DFT results

Within DFT-r2SCAN, a neutral vacant Se site (next to 2 Bi, 2 Se and 3 Sr) in strontium gold bismuth selenide (SrAuBiSe<sub>3</sub>) (P2<sub>1</sub>/m) (24-atom simulation cell, with respect to the elemental phases) is found to have a formation energy E<sub>f</sub> of 2.08 eV.
Within DFT-r2SCAN, Zn substituting for Cd in Mg2CdSe2Te (Cm) (1 in 6) is found to have a substitutional energy of 0.03 eV.
Within HISS, the (11-20) face of potassium copper telluride (KCuTe) (P-6m2) (19.7 Å thick) (remark: doubtful: it includes the strain energy of another functional's geometry) is found to have a γ<sub>surf</sub> of 0.37 J/m^2.
Within DFT-r2SCAN, the (110) face of Mn-Fe-Pt-Ni compound Mn<sub>2</sub>Fe<sub>3</sub>Pt<sub>2</sub>Ni<sub>3</sub> (P4mm) (7.3 Å thick) (remark: not the ground state) is found to have an E<sub>vac</sub> − E<sub>F</sub> of 4.60 eV.
The (100) face of strontium iridium oxide (Sr<sub>2</sub>IrO<sub>3</sub>) (Immm) (3.6 Å thick) was studied in HSEsol, where its DOS within ~0.2 eV of E<sub>F</sub> equals 0.445 states/eV per atom.
A neutral Sc-on-Zr antisite defect in Sc-Zr-Fe-Bi compound Sc<sub>3</sub>Zr<sub>3</sub>FeBi<sub>2</sub> (P-62m) (27-atom simulation cell, with respect to the elemental phases) was studied in DFT-r2SCAN (remark: doubtful: the cells may differ in a second way, such as a distortion that only some of them made, so their differences needn't come from the stated change), where its formation energy E<sub>f</sub> equals -0.53 eV.
Within DD-r²SCANH, Al<sub>4</sub>AsCdP<sub>2</sub>SbSe (Pm) is found to have a theoretical band-gap energy of 1.59 eV.
Within vdW-DF3-opt2, the (11-20) surface of ZrTa3Al2C2 (P3m1) (7.8 Å film) is found to have a DOS within ~0.2 eV of E<sub>F</sub> of 0.602 states/eV per atom.
the Sc-Rh-Al-Sn compound Sc<sub>3</sub>RhAl<sub>3</sub>Sn<sub>2</sub> (P-62m) was studied in DFT-PBEsol, where its lowest Γ-point phonon frequency excluding acoustic modes (imaginary reported as negative) equals 116.5 cm^-1.
Within DFT-r2SCAN, LaSe2 (P21/c) is found to have a minimum distance between any two atoms of 2.475 Å.
Ga<sub>2</sub>MgSe<sub>3</sub>Te (C2) was studied in SCAN (remark: doubtful: it includes the strain energy of another functional's geometry), where its E<sub>f</sub> equals -0.78 eV atom⁻¹.
Mn incorporated on the Cu sublattice in AgCuHgS<sub>4</sub>Sn (I-4) (site fraction 1/8) was studied in r²SCAN+rVV10 (remark: doubtful: the moment doesn't fit the electron count, so bands are partly filled on this k-mesh), where its total magnetization of the cell equals 4.75 μB and its highest spin moment of any atom equals 4.269 μB.